Compound	Symmetry	System	Method	Remark	Result
Hf2Co2Zn	Immm, No. 71	-	PBEsol+DMFT	-	largest lasting moment of a d shell in the paramagnet 0.144 μB; largest instantaneous moment of a d shell 1.413 μB; mass enhancement of the quasiparticles 1.193
MgRuO4	Pnc2	-	TM	-	density of states within about 0.4 eV of the Fermi level 0.639 states/eV per atom
NaLiSeO4(100) surface	I-4, No. 82	d_slab = 7.9 Å	DFT-r2SCAN	-	ionization potential 7.87 eV
Zr4SnC2Sb	P-6m2, No. 187	neutral H at an interstitial site (H(i)), 32 atoms per supercell	DFT-HSE06	-	density of states within about 0.4 eV of the Fermi level 0.350 states/eV per atom
Pd4AuAl	C2/m, No. 12	-	DFT-r2SCAN	-	lattice constant a 9.331 Å; lattice constant b 8.488 Å; lattice constant c 4.709 Å
Bi3GaS3TeSe2	Pm, No. 6	-	rev-vdW-DF2	-	energy of formation -0.40 eV per atom
CoNi4Cu3	P3m1, No. 156	-	DFT-PBEsol	-	density of states within about 0.2 eV of the Fermi level 1.197 states/eV per atom; spin polarisation near the Fermi level -68.60 %; largest spin moment on one atom 1.661 μB
Mg2Sn5(101) surface	P4/mbm, No. 127	d_slab = 7.7 Å	DFT-HSE06	doubtful: it includes the strain energy of another functional's geometry	surface energy 0.52 J/m²
BaPtNiAl5(100) surface	Imm2, No. 44	d_slab = 4.1 Å	WC	-	work function 2.73 eV
TiGa2F8(010) surface	C2/m, No. 12	d_slab = 3.4 Å	HISS+SOC	doubtful: it includes the strain energy of another functional's geometry	surface energy 0.74 J/m²
Mg2La3In4	C2/m, No. 12	neutral vacant La site (Va(La)) (site 2 of 2), 36-atom simulation cell, with respect to the elemental phases	WC	doubtful: it includes the strain energy of another functional's geometry	defect formation energy 2.62 eV
Ga2AlN2P(100) surface	Imm2, No. 44	d_slab = 5.1 Å	r²SCAN+SOC	doubtful: it includes the strain energy of another functional's geometry	surface energy 1.25 J/m²